Computed values

NbVMo4 (Cmmm) / SevenNet-l3i5 (machine-learned potential) / E_f -0.07 eV per atom
Ba2MgO2Cl2 (C2/m) / DFT-r2SCAN / E_f -2.78 eV per atom
Ta8Hg (I4/mmm) / DFT-HSE06 / E_f 0.02 eV per atom
Mg3Zn3Se5Te (P3m1) / DFT (LDA) / E_f -0.86 eV per atom